Simulation summary

PET-OMAD-S (machine-learned potential) run on ZrTi2Ag [P4/mmm] finished: formation energy = 0.0 eV per atom
HSE06 run on Al3BN2Sb2 [P3m1] finished: formation energy = -0.3 eV per atom
SCAN run on W2ZrN3 [R32] (remark: doubtful: it includes the strain energy of another functional's geometry) finished: formation energy = -0.8 eV per atom
LDA run on ordered Sr0.5Ca0.5PdAu4 [Imm2] (remark: doubtful: it includes the strain energy of another functional's geometry) finished: formation energy = -0.5 eV per atom
HSE06 run on ZrTiZnN [P2/m] finished: formation energy = -1.0 eV per atom
r2SCAN run on Cd2OTe [Pnma] finished: formation energy = -0.7 eV per atom
vdW-DF2 run on CdMg5TeS2Se3 [Pmm2] finished: formation energy = -1.2 eV per atom
r2SCAN run on AlGaMgS3Te [P1] finished: formation energy = -1.1 eV per atom